DFT results

## AlN, Al-site Be adjacent to Al-site Sc (BeAl–ScAl), charge +1, spin 1, about C1 symmetry, nucleus: Al with 4 N at 1.87 to 1.90 Å, 1.89 Å from the atom with the most spin
r²SCAN on HSE06 geometries results
remark: the isotropic part lacks core polarization
isotropic hyperfine parameter a for ²⁷Al: -13.8 MHz
axial part b of the aluminum-27 hyperfine interaction (A∥ = A_iso + 2b): 0.43 MHz